Simulation summary

According to HSE06 hybrid DFT, palladium substituting for rhodium (Pd_Rh) (next to 2 Al and 10 Rh) in intermetallic Rh7Al (Fm-3m, #225) (1 out of 28) has a density of states within about 0.4 eV of the Fermi energy of 0.622 states/eV per atom.

According to HSE06 hybrid DFT, the (100) surface of magnesium beryllium tin arsenide (MgBeSn2As4) (I-4, #82) (8.7 Å thick) has a mean nearest-neighbor separation of 2.429 angstrom, a distance between the top and bottom atomic planes of the slab of 8.589 angstrom and a shortest interatomic distance of 2.283 angstrom.

According to HSE06+D3(BJ), TiMo3Se6Te2 (Imm2, #44) has a density of states within about 0.4 eV of the Fermi energy of 0.249 states/eV per atom.

According to HSE06 hybrid DFT, Zn5CdBe2S4Te4 (Cm) has a formation energy per atom of -0.70 eV/atom.

At the HSE06 hybrid DFT level, HfZr3Sb2P2(11-20) surface (P3m1, #156) (7.6 Å thick) shows a work function Φ of 3.99 eV.

At the r2SCANh level, yttrium hafnium zirconium oxide (Y4Hf2ZrO12) (P1, #1) (remark: doubtful: it includes the strain energy of another functional's geometry) shows a ΔE_mix vs. P-1 Y4Zr3O12 and P-1 Y4Hf3O12 of -1.572 meV atom⁻¹.

According to r2SCAN meta-GGA, intermetallic NbMo(110) surface (Pm-3m, #221) (6.8 Å thick) has a density of states within about 0.2 eV of the Fermi energy of 1.074 states/eV per atom.

At the GGA-PBEsol level, K4FeOsRu2O12 (R3m, #160) (remark: doubtful) shows a formation energy per atom of -1.34 eV/atom.